α-cristobalite SiO2(101) surface with 4.9 single silanol groups per nm², band of the Si-H stretch of SiH bonded to two N and O (one mode per cell) at the reacting site after the step Hf-O-H* + SiH(NMe2)3 → Hf-O-SiH(NMe2)2* + HNMe2 (earlier: HfCl4 binds at O-H and loses Cl as HCl, then H2O replaces the grafted group's Cl with OH, releasing HCl (three times)), simulation cell of 1.6 nm² by rev-vdW-DF2 (remark: the product may have lower forms) => mean length of the stretching bonds 1.491 Å
wurtzite InN [P63mc], Zr on In's site, charge +1, no free-carrier scattering, 1e20 defects/cm³, averaged over directions by r²SCAN + T-matrix and Boltzmann transport (remark: this method missed its lab check on dopants that give free carriers; the defect's scattering is probably a little low) => lattice thermal conductivity at 300 K (free paths limited by boundaries to 20 nm) 11.0 W/(m K), lattice thermal conductivity at 300 K (free paths limited by boundaries to 100 nm) 26.9 W/(m K), lattice thermal conductivity at 300 K (free paths limited by boundaries to 1000 nm) 54.6 W/(m K)
NiSi [Pnma], freestanding [010]-oriented nanowire, 2.04 nm in diameter,, longitudinal transport at 300 K, one 92-atom Ni46Si46 unit per period, from projections onto atom-centered spheres by r²SCAN => share of the ballistic conductance (on the undercoordinated atoms) 48.0 %
monoclinic ZrO2, In substitutional on Zr (InZr), charge 0, spin 1/2, about C1 symmetry, nucleus: O with 2 Zr at 2.04 to 2.11 Å and 1 In at 2.10 Å, 2.72 Å from the atom with the most spin by r²SCAN on HSE06 geometries (remark: a lower, rearranged state exists) => quadrupole coupling eQVzz/h of ¹⁷O -2.31 MHz, net spin on the atom (in its Voronoi cell) 0.033 electrons
exchange reaction ZrF4(g) + BCl3(g) → ZrClF3(g) + BCl2F(g) by ωB97M-V//ωB97X-D3(BJ) (remark: not checked against measurements) => transition-state enthalpy at 298 K (relative to the separated reactants, singlet path, step 1 of 2) -12.7 kJ/mol
amorphous InZnO_x (In/Zn = 1/1), O atom (bonded to 2 In and 2 Zn; 3.13 Å from the defect) at interstitial H (charge -1; as a hydroxyl; nearest metals In at 2.5 Å, In at 2.7 Å, In at 2.8 Å, In at 2.8 Å and In at 3.1 Å) by r²SCAN (remark: such values missed their lab check; a learned potential made the glass; it may ionize in a larger cell; metals trap two of the electrons, and in HSE06 such forms are almost never as stable as charge +1) => quadrupole coupling C_Q of ¹⁷O 2.10 MHz, field-gradient asymmetry η 0.35
amorphous InGaO_x (In/Ga = 2/1), In atom (bonded to 5 O and 1 H; to 6 O without the defect; 1.97 Å from the defect) at an O vacancy holding two H (charge +2; as one H on metal and a hydroxyl; the missing O was bonded to 4 In; nearest metals In at 2.1 Å, In at 2.2 Å, In at 2.5 Å, In at 2.6 Å and Ga at 3.6 Å) by r²SCAN (remark: such values missed their lab check, which had only other elements; a learned potential made the glass) => quadrupole coupling C_Q of ¹¹⁵In 84 MHz, field-gradient asymmetry η 0.33
amorphous In-Ga-Zn oxide (In:Ga:Zn = 1:1:4), O atom (neighbours Zn at 1.96 Å (which has 4 O), In at 2.06 Å (3 O), In at 2.06 Å (4 O); 4.24 Å from the defect) at an O vacancy holding one H (charge 0; as H on metal; the missing O was bonded to 1 Ga and 2 Zn; nearest metals Ga at 1.9 Å, Zn at 2.0 Å, Zn at 2.3 Å, In at 2.8 Å and Zn at 3.5 Å) by r²SCAN (remark: not checked against measurements; a learned potential made the glass; it may ionize in a larger cell; this form is never the stable one in HSE06) => isotropic ¹⁷O hyperfine coupling -64.0 MHz, principal ¹⁷O hyperfine value (smallest in size) -46.0 MHz, principal ¹⁷O hyperfine value (middle in size) -46.0 MHz, principal ¹⁷O hyperfine value (largest in size) -102 MHz